- SnAgCsCl6 (P312, no. 149), neutral interstitial Cu atom (Cu_i), 27-site supercell, all Δμ = 0 relative to the elemental phases: r2SCAN defect formation enthalpy ΔH_f 0.9 eV
- InAsO4 (Cmcm, no. 63), neutral O vacancy (V_O) (3-fold site), 36-site supercell, all Δμ = 0 relative to the elemental phases: PBEsol defect formation enthalpy ΔH_f 3.0 eV
- orthorhombic perovskite TiBaO3, neutral Ba vacancy (V_Ba), 30-site supercell, all Δμ = 0 relative to the elemental phases: SevenNet-l3i5 (machine-learned potential) defect formation enthalpy ΔH_f 8.5 eV
- GaRu3Ti2 (P4/mmm, no. 123), neutral Ga vacancy (V_Ga), 24-site supercell, all Δμ = 0 relative to the elemental phases: r2SCAN+SOC defect formation enthalpy ΔH_f 3.6 eV
- Ca2Cu3AlGe4 (P-4m2), neutral Ca vacancy, 30-atom cell, from the pure elements: AM05 (remark: doubtful: it includes the strain energy of another functional's geometry) defect formation enthalpy ΔH_f 3.7 eV
- Mo3V8Hf (P3m1, no. 156), neutral Mo vacancy (Vac_Mo) (next to 4 Mo and 12 V), 36-site supercell, all Δμ = 0 relative to the elemental phases: r2SCAN+SOC defect formation enthalpy ΔH_f 5.6 eV
- Al6CuNi3Ru2 (P4mm, no. 99), neutral Cu on the Al site (Cu_Al) (site 1 of 6), 48-site supercell, all Δμ = 0 relative to the elemental phases: PBEsol (remark: doubtful) defect formation enthalpy ΔH_f 2.2 eV
- Rh4Mg8Ca (C2/m, no. 12), neutral Mg on the Rh site (Mg_Rh), 26-site supercell, all Δμ = 0 relative to the elemental phases: r2SCAN defect formation enthalpy ΔH_f 1.1 eV
- Fe8Ta3Mg (P3m1, no. 156), neutral Fe vacancy (V_Fe) (site 2 of 4), 36-site supercell, all Δμ = 0 relative to the elemental phases: r2SCAN defect formation enthalpy ΔH_f 2.1 eV
- Au6Sr2Ge3 (P31m, no. 157), neutral Au vacancy (V_Au) (3-fold site), 33-site supercell, all Δμ = 0 relative to the elemental phases: PET-OMAD-S (machine-learned potential) (remark: doubtful: a label or description may not fit the structure that was computed) defect formation enthalpy ΔH_f 1.2 eV
- Zn7S6Se (R3m, no. 160), neutral S vacancy (V_S) (site 2 of 6), 42-site supercell, all Δμ = 0 relative to the elemental phases: PBEsol defect formation enthalpy ΔH_f 3.8 eV
- AlGaNiRu (Pmmm, no. 47), neutral Ga vacancy (V_Ga), 32-site supercell, all Δμ = 0 relative to the elemental phases: PBEsol defect formation enthalpy ΔH_f 2.3 eV
- Pd12Sc3Mg (P4/mmm, no. 123), neutral Pd vacancy (V_Pd) (site 2 of 5), 32-site supercell, all Δμ = 0 relative to the elemental phases: PBEsol defect formation enthalpy ΔH_f 1.7 eV
- GaSnCsF6 (P1, no. 1), neutral interstitial Ga (Ga_i), 27-site supercell, all Δμ = 0 relative to the elemental phases: SevenNet-0 (machine-learned potential) defect formation enthalpy ΔH_f 1.0 eV
- Sn2Pd3Ca2 (R3m, no. 160), neutral Ca vacancy (V_Ca) (13-fold site), 28-site supercell, all Δμ = 0 relative to the elemental phases: vdW-DF-C09 (remark: doubtful: it includes the strain energy of another functional's geometry) defect formation enthalpy ΔH_f 2.1 eV
- Nb2Ga3Al3 (P-4m2), neutral Ga-on-Al antisite (next to 4 Al, 4 Ga and 4 Nb), 32-atom cell, from the pure elements: PBEsol defect formation enthalpy ΔH_f 0.2 eV